Simulation summary

Task: estimate the r²SCAN result for Ba$_3$FeRuO$_7$ (space group I4mm).
Answer: magnetic moment per atom 0.0 μB/atom

Q: What does r²SCAN+D4 give for CH$_3$NCl$_5$ (space group P-3m1)?
A: The magnetic moment per atom is 0.0 μB/atom.